Calculated properties

a-In-Zn-O (cation ratio In:Zn = 5:1), In atom (bonded to 5 O at 2.09 to 2.25 Å), defect-free, quenched sample 6 by r2SCAN with semicore states (remark: such values missed their lab check, which had only other elements; a learned potential made the glass) -> quadrupole coupling constant C_Q of ¹¹⁵In 262 MHz
amorphous In-Zn oxide (In:Zn = 1:1), In atom (bonded to 4 O; 3.82 Å from the defect) at an O vacancy holding one H (charge +1; as H on metal; the missing O was bonded to 3 In and 1 Zn; nearest metals Zn at 1.8 Å, In at 2.2 Å, In at 2.3 Å, In at 2.8 Å and In at 2.9 Å) by r²SCAN (remark: such values missed their lab check, which had only other elements; a learned potential made the glass) -> quadrupole coupling constant C_Q of ¹¹⁵In 273 MHz, asymmetry parameter η of the electric field gradient tensor 0.29
a-In-Zn-O (cation ratio In:Zn = 2:1), In atom (bonded to 6 O at 2.07 to 2.57 Å), defect-free, quenched sample 4 by r2SCAN with semicore states (remark: such values missed their lab check, which had only other elements; a learned potential made the glass; the sign means little, as η is near 1) -> quadrupole coupling constant C_Q of ¹¹⁵In 184 MHz
a-In–Ga–Zn–O with cation ratio In:Ga:Zn = 3:1:1, In atom (bonded to 5 O; to 6 O without the defect; 2.28 Å from the defect) at an O vacancy with one H 2.8 Å away (charge -1; as H on metal; the missing O was bonded to 3 In; the metals nearest to the vacant site are In at 1.6 Å, In at 1.8 Å, In at 2.3 Å, In at 3.2 Å and Ga at 3.6 Å) by r²SCAN (remark: such values missed their lab check, which had only other elements; a learned potential made the glass; it may ionize in a larger cell; metals trap two of the electrons, and in HSE06 such forms are almost never as stable as charge +1) -> quadrupole coupling constant C_Q of ¹¹⁵In -366 MHz, asymmetry parameter η of the electric field gradient tensor 0.78
a-In-Ga-O (cation ratio In:Ga = 3:1), In atom (bonded to 5 O; to 6 O without the defect; 2.58 Å from the defect) at an O vacancy (charge 0; the missing O was bonded to 4 In; nearest metals In at 1.8 Å, In at 2.0 Å, In at 2.4 Å, In at 2.6 Å and In at 3.3 Å) by LAK on r2SCAN geometries (remark: such values missed their lab check, which had only other elements; a learned potential made the glass; it may ionize in a larger cell; the sign means little, as η is near 1) -> quadrupole coupling constant C_Q of ¹¹⁵In -154 MHz
amorphous In-Ga oxide (In:Ga = 2:1), In atom (neighbours O at 2.07, 2.09, 2.16, 2.23, 2.37 and 2.55 Å; nearest metal Ga at 3.20 Å; 3.06 Å from the defect) at interstitial H (charge +1; as a hydroxyl; nearest metals In at 2.5 Å, In at 2.5 Å, In at 2.8 Å, In at 3.0 Å and In at 3.1 Å) by LAK on r2SCAN geometries (remark: such values missed their lab check, which had only other elements; a learned potential made the glass; the sign means little, as η is near 1) -> quadrupole coupling constant C_Q of ¹¹⁵In 297 MHz, asymmetry parameter η of the electric field gradient tensor 0.90
a-In-Zn-O (cation ratio In:Zn = 1:5), In atom (bonded to 6 O; 3.86 Å from the defect) at two interstitial H from a split H2 (charge 0; as one H on metal and a hydroxyl; the metals nearest to either H are Zn at 1.7 Å, Zn at 1.7 Å, Zn at 2.3 Å, Zn at 2.4 Å and Zn at 2.6 Å) by HSE06 on r2SCAN geometries (remark: such values missed their lab check, which had only other elements; a learned potential made the glass) -> quadrupole coupling constant C_Q of ¹¹⁵In 153 MHz
amorphous In-Ga oxide (In:Ga = 1:2), In atom (bonded to 6 O; to 5 O without the defect; 2.84 Å from the defect) at interstitial H (charge -1; as a hydroxyl; nearest metals Ga at 2.3 Å, In at 2.5 Å, In at 2.5 Å, In at 2.8 Å and Ga at 3.1 Å) by r²SCAN (remark: such values missed their lab check, which had only other elements; a learned potential made the glass; metals trap two of the electrons, and in HSE06 such forms are almost never as stable as charge +1; includes a lasting rearrangement of the glass) -> quadrupole coupling constant C_Q of ¹¹⁵In 69 MHz, asymmetry parameter η of the electric field gradient tensor 0.87
amorphous In-Ga-Zn oxide (In:Ga:Zn = 2:1:2), In atom (bonded to 5 O; 3.33 Å from the defect) at an O vacancy (charge +2; the missing O was bonded to 2 In, 1 Ga and 1 Zn; nearest metals Zn at 2.0 Å, Ga at 2.5 Å, In at 2.6 Å, In at 2.7 Å and Ga at 2.8 Å) by r²SCAN (remark: such values missed their lab check, which had only other elements; a learned potential made the glass) -> quadrupole coupling constant C_Q of ¹¹⁵In 132 MHz, asymmetry parameter η of the electric field gradient tensor 0.38
amorphous In<sub>2</sub>O<sub>3</sub>, In atom (bonded to 6 O; 3.95 Å from the defect) at an O vacancy holding two H (charge 0; as two H on metals; the missing O was bonded to 4 In; nearest metals In at 2.1 Å, In at 2.2 Å, In at 2.4 Å, In at 2.9 Å and In at 3.9 Å) by r²SCAN (remark: such values missed their lab check, which had only other elements; a learned potential made the glass) -> quadrupole coupling constant C_Q of ¹¹⁵In -153 MHz, asymmetry parameter η of the electric field gradient tensor 0.75
a-In–Ga–Zn–O with cation ratio In:Ga:Zn = 3:2:1, In atom (bonded to 6 O and 1 H; to 6 O without the defect; 2.26 Å from the defect) at interstitial H (charge -1; as H on metal; nearest metals Ga at 1.6 Å, In at 2.3 Å, Zn at 2.7 Å, In at 2.8 Å and In at 3.3 Å) by HSE06 on r2SCAN geometries (remark: such values missed their lab check, which had only other elements; a learned potential made the glass; usually not the lowest form at this charge) -> quadrupole coupling constant C_Q of ¹¹⁵In -207 MHz
a-In-Ga-O (cation ratio In:Ga = 1:1), In atom (bonded to 5 O; 3.60 Å from the defect) at interstitial H (charge -1; as H on metal; nearest metals In at 1.8 Å, In at 2.1 Å, Ga at 2.7 Å, In at 3.2 Å and Ga at 3.4 Å) by LAK on r2SCAN geometries (remark: such values missed their lab check, which had only other elements; a learned potential made the glass; usually not the lowest form at this charge; includes a lasting rearrangement of the glass) -> quadrupole coupling constant C_Q of ¹¹⁵In 195 MHz